DFT results

monoclinic silver(II) oxide by HSE06 + spin-orbit coupling → 600 K intrinsic carrier concentration 1.1e+17 cm^-3, 900 K intrinsic carrier concentration 3e+18 cm^-3
LuCu2O4 (space group C2/c) by HSE06 hybrid DFT → high-frequency dielectric constant ε∞ 5.96, real part of the refractive index 2.44, double refraction 0.543, below-gap reflectance 0.176, high-frequency polarizability α∞ 10.9 Å³ per formula unit
Sr3Fe2(SeO3)6 (space group R-3c) by r2SCAN+U → one-dimensional r.m.s. amplitude of vibration of strontium atoms at 0 K 0.042 Å, one-dimensional r.m.s. amplitude of vibration of iron atoms at 0 K 0.041 Å, one-dimensional r.m.s. amplitude of vibration of selenium atoms at 0 K 0.040 Å, one-dimensional r.m.s. amplitude of vibration of oxygen atoms at 0 K 0.062 Å
Ag2NiMnO4 (space group P2/m), at 300 K by r2SCAN+U → frequency below which phonons contribute 50% of κL 85 cm⁻¹, frequency below which phonons contribute 90% of κL 254 cm⁻¹
Ta3N5 (space group Cmcm) by r2SCAN meta-GGA → static k value 43
BaPd(IO3)4 (space group P1) by r2SCAN meta-GGA (remark: signs depend on the cell's orientation) → piezoelectric strain tensor component d11 -7.4 pC/N, piezoelectric strain tensor component d12 -6.1 pC/N, piezoelectric strain tensor component d13 -7.5 pC/N, piezoelectric strain tensor component d14 4.0 pC/N, piezoelectric strain tensor component d15 17.5 pC/N, piezoelectric strain tensor component d16 -3.4 pC/N
Ba3Mg2Cu2Sb4 (space group P-3m1) by r2SCAN+rVV10 → one-dimensional r.m.s. amplitude of vibration of barium atoms at 298 K 0.102 Å, one-dimensional r.m.s. amplitude of vibration of magnesium atoms at 298 K 0.109 Å, one-dimensional r.m.s. amplitude of vibration of copper atoms at 298 K 0.114 Å, one-dimensional r.m.s. amplitude of vibration of antimony atoms at 298 K 0.094 Å
P2TeS6 (space group R3) by r2SCAN+rVV10 and r2SCAN → 15 component of the elastic stiffness tensor in Voigt notation -4.8 GPa
SrSnSeS (space group Pmm2) by r2SCAN + spin-orbit coupling (remark: The undoped crystal's own electrons and holes change the coefficient by 10 μV/K or more up to 10¹⁸ per cm³ at 600 K and up to 10¹⁹ at 900 K, and the second set's often at heavier doping and lower temperature too. Those values hang on the gap, and on giving electrons and holes the same relaxation time. r2SCAN usually makes a gap too narrow. HSE06 gives these bands a gap of 0.47 eV) → relaxation-time-normalized electrical conductivity of the undoped crystal parallel to the a axis at 300 K 0.0014 ×10¹⁸ per Ω m s, relaxation-time-normalized electrical conductivity of the undoped crystal parallel to the a axis at 600 K 0.086 ×10¹⁸ per Ω m s, relaxation-time-normalized electrical conductivity of the undoped crystal parallel to the a axis at 900 K 0.48 ×10¹⁸ per Ω m s, σbb/τ at zero doping and T = 300 K 0.0023 ×10¹⁸ per Ω m s, σbb/τ at zero doping and T = 600 K 0.16 ×10¹⁸ per Ω m s, σbb/τ at zero doping and T = 900 K 0.85 ×10¹⁸ per Ω m s
La(SeO3)F (space group P-1) by r2SCAN meta-GGA → specific heat at constant volume at 298 K 0.426 kJ/(kg K)
MgCdSe2 (space group Cm) by r2SCAN+rVV10 → high-frequency edge of the phonon DOS 320 cm⁻¹, highest LO phonon frequency at Γ 320 cm⁻¹, average phonon wavenumber 158 cm⁻¹, Debye temperature from the mean phonon frequency 304 K, width of the widest forbidden frequency range between phonon bands 73 cm⁻¹, zero-point energy (ZPE) 29.4 meV/atom
Rb3KS2 (space group P-4m2) by r2SCAN+rVV10 → average phonon frequency of the Rb atoms 76 cm⁻¹, average phonon frequency of the K atoms 103 cm⁻¹, average phonon frequency of the S atoms 154 cm⁻¹
LiBaSb (space group P6_3/mmc), at 300 K by r2SCAN+rVV10 → Λ_median of heat-carrying phonons 26 nm, median speed of heat-carrying phonons 1.7 km s⁻¹, median heat-carrier lifetime 15 ps
SrNiGe (space group Pnma) by r2SCAN meta-GGA → maximum phonon energy 40 meV
TeS2 (tellurium disulfide) (space group R-3m) by r2SCAN+rVV10 (remark: has imaginary modes) → softest phonon mode frequency (negative if unstable) -101 cm⁻¹, high-frequency edge of the phonon DOS 306 cm⁻¹, highest LO phonon frequency at Γ 301 cm⁻¹
MgIn2Se2S2 (space group R-3m), conduction electrons by HSE06 + spin-orbit coupling → peak τ-scaled power factor σS²/τ at 300 K 1.7 ×10¹⁰ W/(m K² s), peak τ-scaled power factor σS²/τ at 600 K 4.6 ×10¹⁰ W/(m K² s), peak τ-scaled power factor σS²/τ at 900 K 8.2 ×10¹⁰ W/(m K² s)
NaScP2S6 (space group Fdd2), at 300 K by r2SCAN meta-GGA → a-axis lattice thermal conductivity of a single 100 nm grain 0.60 W/(m K), b-axis lattice thermal conductivity of a single 100 nm grain 0.99 W/(m K), lattice thermal conductivity κL of an individual 100 nm crystallite along the c axis 1.3 W/(m K)
GaN (gallium nitride), hole carriers by PBEsol on HSE06 bands + spin-orbit coupling → drift mobility at 300 K 61 cm²/(V s), μw (300 K) 180 cm²/(V s), diffusivity at 300 K 1.6 cm²/s, transport relaxation time τ at 300 K 53 fs, acoustic phonon contribution to resistivity (to the nearest 5%) 40, conductivity mass (300 K) 1.5 m_e
La2YScSe6 (space group P2_1/c) by r2SCAN+rVV10 → one-dimensional r.m.s. amplitude of vibration of lanthanum atoms at 0 K 0.040 Å, one-dimensional r.m.s. amplitude of vibration of yttrium atoms at 0 K 0.040 Å, one-dimensional r.m.s. amplitude of vibration of scandium atoms at 0 K 0.047 Å, one-dimensional r.m.s. amplitude of vibration of selenium atoms at 0 K 0.045 Å
Sr(HSeO3)2 (space group P-1) by r2SCAN and r2SCAN+rVV10 → high-frequency dielectric constant ε∞ 2.95, ε_ion 3.84, real part of the refractive index 1.72, double refraction 0.128, below-gap reflectance 0.070, high-frequency polarizability α∞ 13.9 Å³ per formula unit
ZnGaAlSe4 (space group I-4), at 600 K by r2SCAN meta-GGA → frequency below which phonons contribute 50% of κL 44 cm⁻¹, frequency below which phonons contribute 90% of κL 85 cm⁻¹
Ca3ZnGe5O14 (space group P321) by r2SCAN meta-GGA → high-frequency edge of the phonon DOS 872 cm⁻¹, highest LO phonon frequency at Γ 870 cm⁻¹, average phonon wavenumber 377 cm⁻¹, Debye temperature from the mean phonon frequency 722 K, width of the widest forbidden frequency range between phonon bands 100 cm⁻¹, zero-point energy (ZPE) 70.0 meV/atom
Zr9VO20 (space group P1) by r2SCAN+U → switching energy barrier ΔE (upper limit) 56.1 meV/atom
Cs3IO5 (space group Cmcm), conduction electrons by r2SCAN + spin-orbit coupling → S at carrier concentration 1e+18 cm⁻³ and T = 900 K -589 μV K⁻¹, S at carrier concentration 1e+19 cm⁻³ and T = 900 K -392 μV K⁻¹, S at carrier concentration 1e+20 cm⁻³ and T = 900 K -205 μV K⁻¹, S at carrier concentration 1e+21 cm⁻³ and T = 900 K -75 μV K⁻¹
La2NiSb4 (space group P-4m2) by r2SCAN meta-GGA → SC gap 0.031 meV, London magnetic penetration depth 65 nm, coherence length 2500 nm, electronic specific heat coefficient γ including electron-phonon enhancement 12 mJ/(K² mol of formula units), total DOS at the Fermi level (both spins) 0.52 per eV per atom, unscreened plasma energy ħω_pl 3.6 eV
MnMoO3(SeO3)·H2O (space group P-1) by r2SCAN+U → high-frequency edge of the phonon DOS 3533 cm⁻¹, highest LO phonon frequency at Γ 3533 cm⁻¹, average phonon wavenumber 585 cm⁻¹, Debye temperature from the mean phonon frequency 1122 K, width of the widest forbidden frequency range between phonon bands 1814 cm⁻¹, zero-point energy (ZPE) 108.8 meV/atom
Ag3TaTe4 (space group P-43m) by r2SCAN + spin-orbit coupling → ratio of electrical conductivity to relaxation time at 900 K without doping 0.0032 ×10¹⁸ per Ω m s
LaYZr2O7 (space group Imma), holes by HSE06 + spin-orbit coupling → S at carrier concentration 1e+18 cm⁻³ and T = 300 K 713 μV K⁻¹, S at carrier concentration 1e+19 cm⁻³ and T = 300 K 515 μV K⁻¹, S at carrier concentration 1e+20 cm⁻³ and T = 300 K 322 μV K⁻¹, S at carrier concentration 1e+21 cm⁻³ and T = 300 K 146 μV K⁻¹
Na2CdGe2S6 (space group Cc) by r2SCAN meta-GGA → 44 component of the elastic stiffness tensor in Voigt notation 16.2 GPa, 55 component of the elastic stiffness tensor in Voigt notation 9.7 GPa, 66 component of the elastic stiffness tensor in Voigt notation 14.3 GPa, 15 component of the elastic stiffness tensor in Voigt notation 0.2 GPa, 25 component of the elastic stiffness tensor in Voigt notation 3.0 GPa, 35 component of the elastic stiffness tensor in Voigt notation 1.3 GPa
Ag2As3 (space group C2/m), conduction electrons by r2SCAN + spin-orbit coupling (remark: The undoped crystal's own electrons and holes change the coefficient by 10 μV/K or more up to 10¹⁹ per cm³ at 600 K and up to 10¹⁹ at 900 K, and the second set's often at heavier doping and lower temperature too. Those values hang on the gap, and on giving electrons and holes the same relaxation time. r2SCAN usually makes a gap too narrow. HSE06 gives these bands a gap of 0.75 eV) → S at carrier concentration 1e+18 cm⁻³ and T = 900 K -153 μV K⁻¹, S at carrier concentration 1e+19 cm⁻³ and T = 900 K -219 μV K⁻¹, S at carrier concentration 1e+20 cm⁻³ and T = 900 K -216 μV K⁻¹, S at carrier concentration 1e+21 cm⁻³ and T = 900 K -71 μV K⁻¹
Ca2VO3 (space group Immm) by r2SCAN+U → average phonon frequency of the Ca atoms 259 cm⁻¹, average phonon frequency of the V atoms 220 cm⁻¹, average phonon frequency of the O atoms 383 cm⁻¹
LaYCu2O2Se2 (space group P4mm), hole carriers by HSE06 + spin-orbit coupling → peak τ-scaled power factor σS²/τ at 300 K 7.6 ×10¹⁰ W/(m K² s), peak τ-scaled power factor σS²/τ at 600 K 23 ×10¹⁰ W/(m K² s), peak τ-scaled power factor σS²/τ at 900 K 38 ×10¹⁰ W/(m K² s)